Computed values

According to r²SCAN+rVV10, Al(OH)₂F in P2₁/c, No. 14 has a density of 2.89 g/cm³, an energy above competing phases of -17 meV/atom and a cohesive energy of 4.88 eV/atom. Measurements on it find a density of 2.81 g/cm³ (zharchikhite, single crystal, measured specific gravity).
At the r²SCAN level, Ba3Cd2O3S2 in R3m shows a density of 5.29 g/cm³ and a cohesive energy of 4.32 eV/atom.
According to r²SCAN, YbAgSb in P6₃mc, No. 186 has a density of 9.15 g/cm³, an energy above competing phases of -26 meV/atom, a cohesive energy of 3.25 eV/atom and a states at Fermi level of 0.18 per eV per atom.
According to r²SCAN, CsAs3F10 in Cm has a density of 3.25 g/cm³, an energy above competing phases of 40 meV/atom and a cohesive energy of 3.67 eV/atom.
At the r²SCAN level, LaGaSi in I4₁md, No. 109 shows a density of 5.83 g/cm³, an energy above competing phases of -14 meV/atom, a cohesive energy of 4.62 eV/atom and a states at Fermi level of 0.27 per eV per atom.
At the r²SCAN level, Ga2SbAs in I-42d shows a density of 5.44 g/cm³, an energy above competing phases of 17 meV/atom and a cohesive energy of 3.10 eV/atom.
According to r²SCAN+U, RbAgCrF₆ in F4̄3m, No. 216 has a density of 3.94 g/cm³.
According to r²SCAN+rVV10, KGdPdO3 in C2/m has a density of 6.56 g/cm³, an energy above competing phases of 2 meV/atom and a cohesive energy of 5.25 eV/atom.